We ran DFT (r2SCAN) on Y2Si (yttrium silicide) (space group No. 62) and found that its Si local moment is -0.04 μB. When DyMn6Ge6 (dysprosium manganese germanide) (space group No. 191) is calculated with DFT (r2SCAN) (remark: metallic, and in good metals electrons carry most of the heat), the bulk-to-shear modulus ratio is 1.38, the longitudinal sound velocity is 5.69 km/s, the transverse sound velocity is 3.46 km/s, the average speed of sound is 3.82 km/s, the T_Debye is 466 K and the minimum lattice contribution to the thermal conductivity is 1.2 W/m-K.